First-principles data

Si (silicon) (space group No. 227), interstitial silicon atom at a 30° Shockley partial dislocation, Burgers vector 1/6⟨112⟩, line along ⟨110⟩, glide plane (111), core structure: glide set, with its core atoms paired along the line, one defect per 15.4 Å of line by HSE06 on r2SCAN geometries (remark: the same calculation in r2SCAN missed its lab check) → defect–dislocation binding energy at midgap EF, q = 0 at the core and q = +2 in the bulk, positive for attraction 1.49 eV, segregation energy to the dislocation for charge state +1, sign chosen so that positive means attraction 1.32 eV, segregation energy to the dislocation for charge state 0, sign chosen so that positive means attraction 1.79 eV
amorphous phase of In-Ga-Zn-O with 2:1:1 cation stoichiometry, O atom (neighbours In at 2.03 Å (which has 6 O), In at 2.06 Å (5 O), In at 2.16 Å (6 O)), pristine structure from quench run 4 by r2SCAN ΔSCF (remark: not checked against measurements; a learned potential made the glass) → O 1s core-level shift (CLS) from the mean O binding energy in the pristine film -0.42 eV
gaseous BCl(NMe2)2⁺, doublet, cation of: chlorobis(dimethylamino)borane by ωB97X-D3(BJ) → lowest spin population (Hirshfeld) on an individual dimethylamide ligand 0.03, maximum Hirshfeld spin population (α − β) of one N(CH₃)₂ fragment 0.90
clean NiSi(010) surface (indexed in Pnma with b as the shortest axis), C atom (in C2H5; bonded to 2 H and C, and to Si of the surface) of reacted ZnEt2 (split into C2H5Zn (on Ni and Si) and C2H5 (on Si)), θ = 0.44 nm⁻² by PBEsol ΔSCF on r2SCAN+rVV10 geometries (remark: not checked against measurements; the thin slab distorts; the surface is metastable, as it has a lower form; other products may be lower) → core-level C 1s binding-energy shift (relative to C bonded to 2 H, C and Zn in gaseous ZnEt2, after adding the adsorbate-free surface's work function) -1.14 eV
MoI3* → MoI2* + I* on the Si-terminated Mo3Si(110) surface by rev-vdW-DF2 (remark: this method missed its lab check) → activation energy (Ea) relative to the adsorbed reactant state 0.26 eV
H12Si108 model of a-Si:H with 10% H, one H2 molecule, passing through the 8-membered silicon ring at one cell's bottleneck, centered 1.19 Å from the nearest atom of the glass before gas insertion, closest approach H to H 1.62 Å by transition-state theory on r2SCAN+rVV10 (remark: not checked against measurements; a learned potential made the glass; for the intact gas, which may also react with the glass; uncertain by an order of magnitude or more; a real film may be far more permeable) → log10 permeability coefficient (mol m⁻¹ s⁻¹ Pa⁻¹) for that cell at 25 °C, dilute gas -39.8, log10 permeability coefficient (mol m⁻¹ s⁻¹ Pa⁻¹) for that cell at 200 °C, dilute gas -30.0, log10 permeability coefficient (mol m⁻¹ s⁻¹ Pa⁻¹) for that cell at 400 °C, dilute gas -25.0
hydroxyl-covered (0001) face of alpha-Al2O3 bearing 15.3 bridged OH groups per square nanometre, surface O atom (bonded to H and 2 Al, and to In of the adsorbate; donating 2 H bonds to O; 0.1 Å above the adsorbate-free surface's top heavy atom) beside intact adsorbed InMe3, θ = 0.73 nm⁻² by HSE06 ΔSCF on r2SCAN+rVV10 geometries (remark: its lab check passed, but had no case like this) → O 1s BE (vs. E_vac of the adsorbate-free surface, one-point calibration to experiment) 535.83 eV, O 1s binding energy shift relative to the substrate peak 1.67 eV
AlN (aluminum nitride), H substitutional on N (H_N), 1×10²⁰ defects per cm³, -1 charge state, spin 1/2, H relaxed to an interstitial-like position next to its vacated site, excluding scattering by free carriers by HSE06 (partly with r2SCAN force constants) + T-matrix and Boltzmann transport (remark: the same calculation in r2SCAN missed its lab check on dopants that give free carriers; the defect's scattering is probably a little low; leaves out scattering by the defect's spin or reorientation; the change in the bonds probably reaches beyond the atoms calculated; from a small supercell, whose images affect the defect strongly; rough, as a distortion around the defect is nearly unstable) → mean defect-induced phonon scattering rate at 2 THz 13 ns⁻¹, mean defect-induced phonon scattering rate at 3 THz 290 ns⁻¹, mean defect-induced phonon scattering rate at 4 THz 120 ns⁻¹, mean defect-induced phonon scattering rate at 6 THz 160 ns⁻¹, mean defect-induced phonon scattering rate at 8 THz 120 ns⁻¹, mean defect-induced phonon scattering rate at 12 THz 170 ns⁻¹
β-ZrF4(100), reaction Zr* + 4 F* + 3 CH3OH(g) → Zr vacancy + ZrF(OCH3)3(g) + 3 HF(g) at a top Zr atom (originally bonded to 6 F), 1.54 nm² cell by r2SCAN+rVV10 (remark: this method missed its lab check on which materials etch) → energy change of the overall reaction per etched atom 4.81 eV
Si–O bond scission in Si(CH3)(OH)2–OH (low-k SiCOH cluster model) by HF together with H3O⁺ in water, with 3 extra water molecules treated explicitly, 1 mol L⁻¹ preassembled etchant, via an associative pathway by ωB97M-V/SMD//B3LYP-D4 (remark: this method missed its lab check) → Gibbs free energy of the reactant complex relative to the separated reactants at 25 °C 22.8 kJ/mol, Gibbs free energy of the first transition state (Si-F bond formation and 3 H transfers) relative to the separated reactants at 25 °C 65.0 kJ/mol, ΔG of the first intermediate (adduct) vs. separated reactants at 25 °C 20.2 kJ/mol, Gibbs energy ΔG of the 2nd intermediate (addition complex) relative to the infinitely separated reactants at 25 °C 20.0 kJ/mol, G_rel of the product complex (25 °C, reference: infinitely separated reactants) -8.7 kJ/mol
m-hafnium oxide, P substitutional on O (P_O), O site with CN = 3, charge q = +5, P off-site after optimization, akin to a close interstitial–vacancy pair, carrier scattering excluded, directional avg. by r2SCAN + T-matrix and Boltzmann transport (remark: this method missed its lab check on dopants that give free carriers; the defect's scattering is probably a little low; the host's anharmonic force constants fit less well than usual) → defect density required to reduce the lattice thermal conductivity by 10% at 300 K 1.8e+19 per cm³, defect density required to reduce the lattice thermal conductivity by 50% at 300 K 2.7e+20 per cm³
isolated system of one neutral oxygen atom and one neutral tin atom, in the lowest electronic state located by scalar-relativistic r2SCAN → highest occupied molecular orbital (HOMO) energy at r = 0.5 Å -2.43 eV, highest occupied molecular orbital (HOMO) energy at r = 0.6 Å -2.38 eV, highest occupied molecular orbital (HOMO) energy at r = 0.7 Å -2.89 eV, highest occupied molecular orbital (HOMO) energy at r = 0.8 Å -3.15 eV, highest occupied molecular orbital (HOMO) energy at r = 0.9 Å -3.27 eV, highest occupied molecular orbital (HOMO) energy at r = 1 Å -3.00 eV
amorphous InGaZnO4 (cooled at 270 K/ps), O atom (bonded to 2 In and 2 Zn; 3.42 Å from the defect) at interstitial H (charge +1; as a hydroxyl; nearest metals Ga at 2.3 Å, Ga at 2.5 Å, In at 3.2 Å, Ga at 3.4 Å and In at 3.5 Å) by r²SCAN (remark: such values missed their lab check; a learned potential made the glass; includes a lasting rearrangement of the glass) → nuclear quadrupole coupling constant C_Q of ¹⁷O 3.09 MHz, ηQ 0.81
Si–O bond rupture in Si(OH)3-OH on reaction with H3PO4 in aqueous medium, extra explicit waters: 3, etchant: 1 M, mechanism: associative by DLPNO-CCSD(T)/CBS//B3LYP-D4 plus ωB97M-V/SMD solvation (remark: this method missed its lab check; the change with temperature is unreliable) → base-10 logarithm of the per-bond Eyring rate in s⁻¹ at 80 °C and an etchant concentration of 1 mol L⁻¹ 1.0, base-10 logarithm of the per-bond Eyring rate in s⁻¹ at 160 °C and an etchant concentration of 1 mol L⁻¹ 1.2
Si-Si bond cleavage in Si(OH)3-SiH3 (a cluster model of silicon) by F⁻ in aqueous solution, extra explicit waters: 4, etchant: 1 M, mechanism: associative by ωB97M-V/SMD//B3LYP-D4 (remark: this method missed its lab check) → ΔE‡_elec(gas) contribution to ΔG‡ (25 °C) -117.3 kJ/mol, solvation contribution to the Gibbs free energy of activation (implicit solvent, 25 °C) 93.5 kJ/mol, ZPE contribution to ΔG‡ at 25 °C 9.3 kJ/mol, ΔH_therm contribution to ΔG‡(25 °C) -2.2 kJ/mol, ΔG‡ − ΔH‡ at 25 °C (entropic term, −TΔS‡) 57.7 kJ/mol
electron-induced heterolytic cleavage MnCl(CO)3 → Mn(CO)3⁺ + Cl⁻ in the gas phase by PBE0-D3(BJ)//ωB97X-D3(BJ) (remark: not checked against measurements) → thermodynamic threshold energy at 0 K 7.09 eV